DFT results

Q: What does HSE12s give for cubic GaPtTiLi [F$\bar{4}$3m, no. 216] (in the LiZrPtGa lattice)?
A: The theoretical band gap is 1.25 eV.

Task: estimate the r2SCAN result for Hg3ZnSe3Te [Pmm2].
Answer: theoretical band gap 0.00 eV

Task: estimate the HSE12 result for orthorhombic Pd$_4$TiMg [Cmmm, no. 65] (in the MgTiAu$_4$ lattice).
Answer: theoretical band gap 0.00 eV

Q: What does AM05 give for an ultrathin sheet of AgSb$_2$BiSe$_6$?
A: The theoretical band gap is 0.29 eV.

Task: estimate the optPBE-vdW result for monoclinic C$_2$Br$_6$Zn [P2$_1$/c, no. 14] (pressure: 2 GPa).
Answer: theoretical band gap 2.23 eV

Q: What does r2SCAN0 give for CaSnBi2O8 [Cmmm]?
A: The theoretical band gap is 1.91 eV.

Task: estimate the CAM-B3LYP result for Lu2Zr2S7 [Fd-3m] (on the lattice of La2Zr2S7).
Answer: theoretical band gap 4.24 eV

Q: What does r2SCAN give for 413 MAX phase AlTi$_4$N$_3$ (+1.8% shear, axes [1$\bar{1}$00] and [11$\bar{2}$0])?
A: The theoretical band gap is 0.00 eV.
In the lab, unstrained AlTi4N3 (P63/mmc) shows a band gap of 0 eV (a metal, no gap).

Task: estimate the LDA result for VZrPtS6 [P3m1].
Answer: theoretical band gap 0.00 eV

Task: estimate the BEEF-vdW result for BeCu2SiSe4 [Amm2].
Answer: theoretical band gap 0.00 eV

Task: estimate the HSE06 result for monoclinic Pd$_3$Rh [C2/m, no. 12].
Answer: theoretical band gap 0.00 eV

Task: estimate the HSE06 result for PdTi7Ge4 [P-3m1].
Answer: theoretical band gap 0.00 eV